DFT results

Formula & Case & Theory & Remark & Result \\
\hline
non-crystalline In–Ga–Zn oxide with [In]:[Ga]:[Zn] = 10:1:1 & In atom (bonded to 6 O; 3.87 Å from the defect) at an O vacancy holding one H (charge -1; as H on metal; the missing O was bonded to 3 In and 1 Zn; nearest metals In at 1.7 Å, In at 2.0 Å, In at 2.3 Å, In at 3.5 Å and In at 3.9 Å) & HSE06 on r2SCAN geometries & such values missed their lab check, which had only other elements; a learned potential made the glass; it may ionize in a larger cell; metals trap two of the electrons, and in HSE06 such forms are almost never as stable as charge +1 & nuclear quadrupole interaction constant C_Q(¹¹⁵In) -245 MHz \\
low-density amorphous InGaZnO$_4$ (5.24 g/cm³) & In atom (bonded to 5 O; to 4 O without the defect; 3.87 Å from the defect) at interstitial H (charge -1; as a hydroxyl; nearest metals Zn at 2.5 Å, In at 2.5 Å, In at 2.6 Å, Zn at 2.6 Å and In at 3.6 Å) & HSE06 on r2SCAN geometries & such values missed their lab check, which had only other elements; a learned potential made the glass; metals trap two of the electrons, and in HSE06 such forms are almost never as stable as charge +1; includes a lasting rearrangement of the glass & nuclear quadrupole interaction constant C_Q(¹¹⁵In) -188 MHz \\
amorphous In-Ga-O with In:Ga = 1:1 & In atom (bonded to 6 O; 3.98 Å from the defect) at an O vacancy holding two H (charge 0; as two H on metals; the missing O was bonded to 2 In and 1 Ga; nearest metals Ga at 1.9 Å, In at 2.1 Å, In at 2.2 Å, Ga at 3.6 Å and In at 3.7 Å) & HSE06 on r2SCAN geometries & such values missed their lab check, which had only other elements; a learned potential made the glass & nuclear quadrupole interaction constant C_Q(¹¹⁵In) 243 MHz \\
non-crystalline In–Ga–Zn oxide with [In]:[Ga]:[Zn] = 5:1:3 & In atom (bonded to 6 O at 2.07 to 2.41 Å), undefected host, quenched structure no. 4 & DFT-r2SCAN & such values missed their lab check, which had only other elements; a learned potential made the glass & nuclear quadrupole interaction constant C_Q(¹¹⁵In) -166 MHz; asymmetry parameter η of the electric field gradient tensor 0.81 \\
non-crystalline In–Ga–Zn oxide with [In]:[Ga]:[Zn] = 1:1:2 & In atom (bonded to 5 O; 3.81 Å from the defect) at an O vacancy (charge 0; the missing O was bonded to 1 In, 1 Ga and 1 Zn; nearest metals Ga at 1.4 Å, In at 1.8 Å, Zn at 2.4 Å, Zn at 3.2 Å and Zn at 3.3 Å) & DFT-r2SCAN & such values missed their lab check, which had only other elements; a learned potential made the glass & nuclear quadrupole interaction constant C_Q(¹¹⁵In) 210 MHz; asymmetry parameter η of the electric field gradient tensor 0.52 \\
amorphous In-Ga-O with In:Ga = 1:5 & In atom (bonded to 6 O; 3.97 Å from the defect) at an O vacancy holding one H (charge +1; as H on metal; the missing O was bonded to 3 Ga; nearest metals Ga at 1.9 Å, Ga at 2.1 Å, Ga at 2.3 Å, In at 3.0 Å and Ga at 3.4 Å) & HSE06 on r2SCAN geometries & such values missed their lab check, which had only other elements; a learned potential made the glass & nuclear quadrupole interaction constant C_Q(¹¹⁵In) -210 MHz \\
non-crystalline In–Ga–Zn oxide with [In]:[Ga]:[Zn] = 2:2:1 & In atom (bonded to 5 O; to 6 O without the defect; 3.70 Å from the defect) at interstitial H (charge +1; as a hydroxyl; nearest metals Ga at 2.4 Å, In at 2.5 Å, Ga at 2.7 Å, Ga at 2.8 Å and In at 3.2 Å) & HSE06 on r2SCAN geometries & such values missed their lab check, which had only other elements; a learned potential made the glass & nuclear quadrupole interaction constant C_Q(¹¹⁵In) -225 MHz \\
non-crystalline In–Ga–Zn oxide with [In]:[Ga]:[Zn] = 5:1:6 & In atom (bonded to 6 O at 2.15 to 2.32 Å), undefected host, quenched structure no. 1 & DFT-r2SCAN & such values missed their lab check, which had only other elements; a learned potential made the glass & nuclear quadrupole interaction constant C_Q(¹¹⁵In) 105 MHz; asymmetry parameter η of the electric field gradient tensor 0.06 \\
non-crystalline In–Ga–Zn oxide with [In]:[Ga]:[Zn] = 4:2:3 & In atom (bonded to 5 O; 3.81 Å from the defect) at an O vacancy (charge 0; the missing O was bonded to 3 In and 1 Zn; nearest metals In at 1.8 Å, Zn at 1.8 Å, In at 2.5 Å, In at 3.1 Å and Zn at 3.6 Å) & HSE06 on r2SCAN geometries & such values missed their lab check, which had only other elements; a learned potential made the glass & nuclear quadrupole interaction constant C_Q(¹¹⁵In) 285 MHz \\
non-crystalline In–Ga–Zn oxide with [In]:[Ga]:[Zn] = 3:1:1 & In atom (bonded to 5 O; 3.85 Å from the defect) at an O vacancy (charge 0; the missing O was bonded to 1 In and 3 Zn; nearest metals In at 1.2 Å, Zn at 2.0 Å, Zn at 2.4 Å, Zn at 2.8 Å and Zn at 3.3 Å) & LAK on r2SCAN geometries & such values missed their lab check, which had only other elements; a learned potential made the glass & nuclear quadrupole interaction constant C_Q(¹¹⁵In) -100 MHz \\
non-crystalline In–Ga–Zn oxide with [In]:[Ga]:[Zn] = 4:1:1 & In atom (bonded to 6 O; 2.60 Å from the defect) at an O vacancy holding one H (charge +1; as H on metal; the missing O was bonded to 4 In; nearest metals In at 2.0 Å, In at 2.3 Å, In at 2.6 Å, In at 2.6 Å and In at 3.5 Å) & LAK on r2SCAN geometries & such values missed their lab check, which had only other elements; a learned potential made the glass & nuclear quadrupole interaction constant C_Q(¹¹⁵In) 279 MHz \\
non-crystalline In–Ga–Zn oxide with [In]:[Ga]:[Zn] = 2:1:2 & In atom (bonded to 5 O and 1 H; to 6 O without the defect; 2.19 Å from the defect) at an O vacancy holding one H (charge -1; as H on metal; the missing O was bonded to 2 In and 2 Zn; nearest metals In at 2.2 Å, In at 2.2 Å, Zn at 2.5 Å, Zn at 2.9 Å and Zn at 3.0 Å) & HSE06 on r2SCAN geometries & such values missed their lab check, which had only other elements; a learned potential made the glass; it may ionize in a larger cell; metals trap two of the electrons, and in HSE06 such forms are almost never as stable as charge +1; includes a lasting rearrangement of the glass & nuclear quadrupole interaction constant C_Q(¹¹⁵In) -257 MHz \\
a-In$_2$O$_3$ & In atom (neighbours O at 2.04, 2.10, 2.13 and 2.25 Å; nearest metal In at 3.13 Å; 3.85 Å from the defect) at an O vacancy (charge +2; the missing O was bonded to 4 In; nearest metals In at 2.1 Å, In at 2.2 Å, In at 2.3 Å, In at 2.7 Å and In at 3.5 Å) & DFT-r2SCAN & such values missed their lab check, which had only other elements; a learned potential made the glass; the structure isn't a minimum in HSE06; includes a lasting rearrangement of the glass & nuclear quadrupole interaction constant C_Q(¹¹⁵In) -365 MHz; asymmetry parameter η of the electric field gradient tensor 0.77 \\
amorphous In-Ga-Zn oxide (In:Ga:Zn = 2:1:1) & In atom (bonded to 6 O; to 5 O without the defect; 3.65 Å from the defect) at an O vacancy holding one H (charge -1; as H on metal; the missing O was bonded to 1 In, 1 Ga and 2 Zn; nearest metals In at 1.8 Å, Zn at 2.0 Å, Zn at 2.3 Å, Ga at 2.7 Å and Ga at 3.5 Å) & DFT-r2SCAN & such values missed their lab check, which had only other elements; a learned potential made the glass; it may ionize in a larger cell; metals trap two of the electrons, and in HSE06 such forms are almost never as stable as charge +1 & nuclear quadrupole interaction constant C_Q(¹¹⁵In) 191 MHz; asymmetry parameter η of the electric field gradient tensor 0.51 \\
amorphous In-Zn oxide (In:Zn = 1:1) & In atom (bonded to 6 O; 2.76 Å from the defect) at interstitial H (charge -1; as H on metal; nearest metals Zn at 1.7 Å, In at 1.8 Å, Zn at 2.5 Å, In at 2.8 Å and Zn at 3.3 Å) & LAK on r2SCAN geometries & such values missed their lab check, which had only other elements; a learned potential made the glass; usually not the lowest form at this charge & nuclear quadrupole interaction constant C_Q(¹¹⁵In) 160 MHz \\